Relaxed structures from a DFT study of CHCHCHC adsorbed on Mo/Si-terminated tetragonal MoSi2(110)

They can include metastable forms and reference structures, such as a clean host or a free molecule. Learned potentials proposed many of the starting structures, and made any amorphous part.

A slab (C4H3Mo28Si56), relaxed in rev-vdW-DF2 with the first 42 atoms held:
91
Lattice="12.0174 0 0 -6.0044 10.4182 0 0 0 22.5" pbc="T T F"
Si 10.746 0.245 6
Mo 8.155 0.744 6
Si 5.564 1.243 6
Si 3.021 1.733 6
Mo 0.43 2.232 6
Si 9.857 2.732 6
Si 7.314 3.222 6
Mo 4.723 3.721 6
Si 2.132 4.22 6
Si -0.411 4.71 6
Mo -3.002 5.209 6
Si 6.424 5.708 6
Si 3.881 6.198 6
Mo 1.29 6.697 6
Si -1.301 7.197 6
Si -3.844 7.686 6
Mo 5.583 8.186 6
Si 2.992 8.685 6
Si 0.449 9.175 6
Mo -2.142 9.674 6
Si -4.733 10.173 6
Mo 0 0 8.274
Si 9.426 0.499 8.274
Si 6.884 0.989 8.274
Mo 4.293 1.488 8.274
Si 1.702 1.988 8.274
Si -0.841 2.477 8.274
Mo 8.585 2.977 8.274
Si 5.994 3.476 8.274
Si 3.451 3.966 8.274
Mo 0.86 4.465 8.274
Si -1.731 4.964 8.274
Si 7.744 5.454 8.274
Mo 5.153 5.953 8.274
Si 2.562 6.452 8.274
Si 0.019 6.942 8.274
Mo -2.572 7.441 8.274
Si 6.854 7.941 8.274
Si 4.312 8.431 8.274
Mo 1.721 8.93 8.274
Si -0.871 9.429 8.274
Si -3.413 9.919 8.274
Si 3.012 1.743 10.548
Mo 0.424 2.214 10.5
Mo 4.721 3.732 10.505
Mo -3.002 5.214 10.516
Mo 5.592 8.189 10.498
Mo -2.139 9.672 10.52
Si 10.739 0.245 10.57
Mo 8.153 0.733 10.551
Si 5.569 1.272 10.559
Si 9.854 2.725 10.566
Si 7.31 3.236 10.561
Si 2.135 4.21 10.566
Si -0.418 4.677 10.555
Si 6.428 5.708 10.555
Si 3.874 6.209 10.576
Mo 1.295 6.704 10.571
Si -1.292 7.19 10.581
Si -3.838 7.687 10.567
Si 2.995 8.682 10.575
Si 0.458 9.17 10.58
Si -4.725 10.17 10.564
Mo 4.269 1.537 12.695
Mo 8.571 2.994 12.701
Mo 0.855 4.376 12.699
Mo 5.163 5.979 12.688
Mo -2.53 7.448 12.745
Si -0.964 9.656 12.725
Mo 6.015 10.391 12.701
Si 1.677 1.941 12.806
Si -0.841 2.427 12.817
Si 5.972 3.494 12.814
Si 3.471 3.979 12.83
Si -1.789 4.916 12.847
Si 7.765 5.496 12.82
Si -0.028 6.633 12.807
Si 6.875 7.937 12.796
Si 4.364 8.442 12.752
Si 9.395 0.519 12.89
Si 6.898 1.048 12.861
Mo 1.692 9.013 12.878
Si -3.431 9.946 12.878
Si 2.529 6.288 13.057
C -0.376 8.176 13.741
C 2.532 7.503 14.502
C 0.356 8.759 14.842
H 3.552 7.54 14.917
C 1.671 8.396 15.195
H -0.086 9.6 15.391
H 2.12 8.973 16.011

A slab (C4H3Mo28Si56), relaxed in rev-vdW-DF2 with the first 42 atoms held:
91
Lattice="12.0174 0 0 -6.0044 10.4182 0 0 0 22.5" pbc="T T F"
Si 10.746 0.245 6
Mo 8.155 0.744 6
Si 5.564 1.243 6
Si 3.021 1.733 6
Mo 0.43 2.232 6
Si 9.857 2.732 6
Si 7.314 3.222 6
Mo 4.723 3.721 6
Si 2.132 4.22 6
Si -0.411 4.71 6
Mo -3.002 5.209 6
Si 6.424 5.708 6
Si 3.881 6.198 6
Mo 1.29 6.697 6
Si -1.301 7.197 6
Si -3.844 7.686 6
Mo 5.583 8.186 6
Si 2.992 8.685 6
Si 0.449 9.175 6
Mo -2.142 9.674 6
Si -4.733 10.173 6
Mo 0 0 8.274
Si 9.426 0.499 8.274
Si 6.884 0.989 8.274
Mo 4.293 1.488 8.274
Si 1.702 1.988 8.274
Si -0.841 2.477 8.274
Mo 8.585 2.977 8.274
Si 5.994 3.476 8.274
Si 3.451 3.966 8.274
Mo 0.86 4.465 8.274
Si -1.731 4.964 8.274
Si 7.744 5.454 8.274
Mo 5.153 5.953 8.274
Si 2.562 6.452 8.274
Si 0.019 6.942 8.274
Mo -2.572 7.441 8.274
Si 6.854 7.941 8.274
Si 4.312 8.431 8.274
Mo 1.721 8.93 8.274
Si -0.871 9.429 8.274
Si -3.413 9.919 8.274
Si 10.759 0.255 10.546
Si 5.539 1.241 10.536
Mo 0.437 2.236 10.509
Mo 4.722 3.722 10.517
Mo -2.999 5.21 10.506
Mo 1.289 6.696 10.521
Mo 5.576 8.191 10.521
Mo -2.138 9.669 10.541
Mo 8.171 0.752 10.559
Si 3.017 1.734 10.579
Si 9.86 2.743 10.577
Si 7.319 3.261 10.57
Si 2.14 4.224 10.552
Si -0.413 4.708 10.557
Si 6.417 5.72 10.565
Si 3.874 6.197 10.566
Si -1.301 7.177 10.567
Si -3.856 7.68 10.561
Si 2.994 8.678 10.576
Si 0.442 9.162 10.576
Si -4.723 10.169 10.578
Si 6.847 1.288 12.619
Mo 0 0.023 12.704
Mo 4.311 1.483 12.749
Mo 0.885 4.462 12.695
Mo 5.139 5.961 12.715
Mo -2.623 7.391 12.709
Mo 1.668 8.909 12.749
Si 1.695 1.996 12.814
Si -0.794 2.494 12.79
Mo 8.585 2.975 12.772
Si 3.447 3.929 12.807
Si -1.723 4.978 12.816
Si 7.74 5.408 12.796
Si 2.542 6.491 12.826
Si 6.816 7.961 12.832
Si 4.293 8.411 12.835
Si -1.02 9.224 12.817
Si 9.51 0.443 12.872
Si 5.931 3.546 12.887
Si 0.041 6.88 12.859
Si -3.429 9.884 12.892
C 0.127 10.388 13.681
C 8.824 1.294 14.448
C 0.891 10.046 14.866
H 9.643 1.708 15.056
C 8.083 0.296 15.192
H 0.497 9.325 15.589
H 2.531 10.411 16.146

A slab (C4H3Mo28Si56), relaxed in rev-vdW-DF2 with the first 42 atoms held:
91
Lattice="12.0174 0 0 -6.0044 10.4182 0 0 0 22.5" pbc="T T F"
Si 10.746 0.245 6
Mo 8.155 0.744 6
Si 5.564 1.243 6
Si 3.021 1.733 6
Mo 0.43 2.232 6
Si 9.857 2.732 6
Si 7.314 3.222 6
Mo 4.723 3.721 6
Si 2.132 4.22 6
Si -0.411 4.71 6
Mo -3.002 5.209 6
Si 6.424 5.708 6
Si 3.881 6.198 6
Mo 1.29 6.697 6
Si -1.301 7.197 6
Si -3.844 7.686 6
Mo 5.583 8.186 6
Si 2.992 8.685 6
Si 0.449 9.175 6
Mo -2.142 9.674 6
Si -4.733 10.173 6
Mo 0 0 8.274
Si 9.426 0.499 8.274
Si 6.884 0.989 8.274
Mo 4.293 1.488 8.274
Si 1.702 1.988 8.274
Si -0.841 2.477 8.274
Mo 8.585 2.977 8.274
Si 5.994 3.476 8.274
Si 3.451 3.966 8.274
Mo 0.86 4.465 8.274
Si -1.731 4.964 8.274
Si 7.744 5.454 8.274
Mo 5.153 5.953 8.274
Si 2.562 6.452 8.274
Si 0.019 6.942 8.274
Mo -2.572 7.441 8.274
Si 6.854 7.941 8.274
Si 4.312 8.431 8.274
Mo 1.721 8.93 8.274
Si -0.871 9.429 8.274
Si -3.413 9.919 8.274
Mo 8.151 0.743 10.506
Mo 0.431 2.231 10.517
Mo 4.715 3.718 10.509
Si -0.386 4.712 10.535
Si 6.411 5.699 10.546
Mo 1.287 6.702 10.541
Mo 5.59 8.18 10.521
Mo -2.141 9.675 10.521
Si 10.753 0.234 10.565
Si 5.566 1.246 10.557
Si 3.013 1.729 10.552
Si 9.852 2.692 10.57
Si 7.31 3.211 10.578
Si 2.136 4.219 10.579
Mo 8.999 5.201 10.559
Si 3.872 6.203 10.577
Si -1.294 7.209 10.576
Si -3.846 7.693 10.576
Si 3.004 8.692 10.561
Si 0.449 9.195 10.567
Si -4.725 10.175 10.566
Si -1.694 4.666 12.62
Mo 4.268 1.492 12.695
Mo 0.841 4.47 12.749
Mo 5.153 5.931 12.704
Mo -2.519 7.462 12.75
Mo 1.771 8.981 12.709
Mo -5.991 10.41 12.715
Si 9.43 0.545 12.796
Si 6.876 0.976 12.816
Si 1.705 2.024 12.807
Mo 8.585 2.978 12.773
Si 5.947 3.459 12.79
Si 3.458 3.957 12.814
Si 0.17 7.147 12.816
Si 6.873 7.96 12.836
Si 4.35 8.411 12.832
Si -3.393 9.88 12.826
Si -0.778 2.407 12.887
Si 7.659 5.51 12.872
Si 2.578 6.487 12.892
Si -0.892 9.491 12.86
C -0.976 5.984 13.681
C 8.346 4.662 14.448
C -1.74 6.328 14.865
H 7.528 4.25 15.057
C -2.93 5.663 15.19
H -1.347 7.05 15.588
H -3.384 5.97 16.142

A slab (C4H3Mo28Si56), relaxed in rev-vdW-DF2 with the first 42 atoms held:
91
Lattice="12.0174 0 0 -6.0044 10.4182 0 0 0 22.5" pbc="T T F"
Si 10.746 0.245 6
Mo 8.155 0.744 6
Si 5.564 1.243 6
Si 3.021 1.733 6
Mo 0.43 2.232 6
Si 9.857 2.732 6
Si 7.314 3.222 6
Mo 4.723 3.721 6
Si 2.132 4.22 6
Si -0.411 4.71 6
Mo -3.002 5.209 6
Si 6.424 5.708 6
Si 3.881 6.198 6
Mo 1.29 6.697 6
Si -1.301 7.197 6
Si -3.844 7.686 6
Mo 5.583 8.186 6
Si 2.992 8.685 6
Si 0.449 9.175 6
Mo -2.142 9.674 6
Si -4.733 10.173 6
Mo 0 0 8.274
Si 9.426 0.499 8.274
Si 6.884 0.989 8.274
Mo 4.293 1.488 8.274
Si 1.702 1.988 8.274
Si -0.841 2.477 8.274
Mo 8.585 2.977 8.274
Si 5.994 3.476 8.274
Si 3.451 3.966 8.274
Mo 0.86 4.465 8.274
Si -1.731 4.964 8.274
Si 7.744 5.454 8.274
Mo 5.153 5.953 8.274
Si 2.562 6.452 8.274
Si 0.019 6.942 8.274
Mo -2.572 7.441 8.274
Si 6.854 7.941 8.274
Si 4.312 8.431 8.274
Mo 1.721 8.93 8.274
Si -0.871 9.429 8.274
Si -3.413 9.919 8.274
Mo 8.154 0.742 10.521
Mo 0.423 2.238 10.521
Mo 4.727 3.716 10.541
Si -0.398 4.719 10.546
Si 6.399 5.706 10.536
Mo 1.298 6.7 10.509
Mo 5.582 8.187 10.517
Mo -2.138 9.675 10.506
Si 10.738 0.243 10.566
Si 5.564 1.223 10.567
Si 3.009 1.726 10.561
Si 9.859 2.725 10.575
Si 7.307 3.209 10.576
Si 2.142 4.215 10.577
Mo -2.986 5.217 10.559
Si 3.877 6.199 10.579
Si -1.297 7.207 10.578
Si -3.838 7.726 10.571
Si 3 8.689 10.552
Si 0.448 9.172 10.557
Si -4.74 10.184 10.565
Si 7.707 5.752 12.62
Mo 12.004 0.008 12.715
Mo 4.242 1.437 12.709
Mo 8.533 2.956 12.75
Mo 0.861 4.487 12.704
Mo 5.172 5.948 12.749
Mo 1.745 8.926 12.695
Si 9.407 0.538 12.826
Si 1.664 2.007 12.832
Si -0.859 2.458 12.836
Si 5.843 3.27 12.817
Si 2.556 6.461 12.814
Si 0.067 6.959 12.79
Mo -2.571 7.439 12.773
Si 4.308 8.394 12.807
Si -0.863 9.442 12.816
Si -3.417 9.873 12.797
Si 6.906 0.926 12.86
Si 3.435 3.931 12.892
Si -1.645 4.908 12.87
Si 6.791 8.011 12.887
C 6.99 4.433 13.681
C -2.332 5.755 14.447
C 7.757 4.086 14.863
H -1.513 6.166 15.056
C 8.948 4.75 15.187
H 7.365 3.363 15.585
H 9.406 4.439 16.136

A slab (C4H3Mo28Si56), relaxed in rev-vdW-DF2 with the first 42 atoms held:
91
Lattice="12.0174 0 0 -6.0044 10.4182 0 0 0 22.5" pbc="T T F"
Si 10.746 0.245 6
Mo 8.155 0.744 6
Si 5.564 1.243 6
Si 3.021 1.733 6
Mo 0.43 2.232 6
Si 9.857 2.732 6
Si 7.314 3.222 6
Mo 4.723 3.721 6
Si 2.132 4.22 6
Si -0.411 4.71 6
Mo -3.002 5.209 6
Si 6.424 5.708 6
Si 3.881 6.198 6
Mo 1.29 6.697 6
Si -1.301 7.197 6
Si -3.844 7.686 6
Mo 5.583 8.186 6
Si 2.992 8.685 6
Si 0.449 9.175 6
Mo -2.142 9.674 6
Si -4.733 10.173 6
Mo 0 0 8.274
Si 9.426 0.499 8.274
Si 6.884 0.989 8.274
Mo 4.293 1.488 8.274
Si 1.702 1.988 8.274
Si -0.841 2.477 8.274
Mo 8.585 2.977 8.274
Si 5.994 3.476 8.274
Si 3.451 3.966 8.274
Mo 0.86 4.465 8.274
Si -1.731 4.964 8.274
Si 7.744 5.454 8.274
Mo 5.153 5.953 8.274
Si 2.562 6.452 8.274
Si 0.019 6.942 8.274
Mo -2.572 7.441 8.274
Si 6.854 7.941 8.274
Si 4.312 8.431 8.274
Mo 1.721 8.93 8.274
Si -0.871 9.429 8.274
Si -3.413 9.919 8.274
Mo 8.156 0.745 10.518
Si 3.031 1.729 10.549
Si 9.836 2.74 10.535
Mo 4.719 3.721 10.524
Mo -2.998 5.206 10.537
Mo 1.288 6.7 10.525
Mo 5.581 8.169 10.507
Mo -2.14 9.681 10.504
Si 10.742 0.201 10.571
Si 5.571 1.242 10.561
Mo 0.443 2.222 10.561
Si 7.308 3.221 10.58
Si 2.136 4.228 10.578
Si -0.413 4.724 10.575
Si 6.425 5.702 10.578
Si 3.876 6.197 10.567
Si -1.295 7.216 10.562
Si -3.854 7.692 10.551
Si 2.989 8.677 10.558
Si 0.448 9.185 10.56
Si -4.736 10.16 10.575
Si -0.984 2.204 12.622
Mo 4.301 1.49 12.705
Mo 8.609 2.964 12.746
Mo 5.139 5.947 12.72
Mo -2.602 7.482 12.699
Mo 1.719 8.936 12.7
Si 6.905 1.014 12.823
Si 5.974 3.471 12.815
Si 3.438 3.999 12.831
Mo 0.816 4.507 12.754
Si -1.79 5.196 12.803
Si 2.517 6.442 12.833
Si 6.835 7.899 12.816
Si 4.341 8.438 12.799
Si -0.885 9.43 12.825
Si -3.369 9.939 12.78
Mo -5.994 10.41 12.777
Si 9.357 0.445 12.885
Si 1.806 2.009 12.881
Si 7.74 5.473 12.879
Si 0.042 6.998 12.859
C -1.161 3.697 13.68
C 0.834 1.477 14.451
C -0.327 3.743 14.865
H 1.423 0.778 15.064
C 0.53 2.685 15.192
H -0.425 4.563 15.583
H 1.071 2.8 16.141
